Computed values

| Compound | Functional | Remark | Index of refraction at 633 nm |
|---|---|---|---|
| glassy Si–C–H (21 at.% Si, 51 at.% C and 28 at.% H, ρ = 2.037 g/cm³) | r²SCAN with HSE06's shift | a learned potential made the glass; this method failed a lab check: refractive index | 2.809 |
| glassy Si–H (79 at.% Si and 21 at.% H, ρ = 2.191 g/cm³) | r²SCAN with HSE06's shift | a learned potential made the glass; this method failed a lab check: refractive index | 3.891 |
| glassy Zn0.5Ga0.23Zr0.16Al0.11O1.33 | r²SCAN with HSE06's shift | a learned potential made the glass | 1.944 |
| glassy Si0.53Zn0.38B0.09O1.575 | r²SCAN with HSE06's shift | a learned potential made the glass | 1.597 |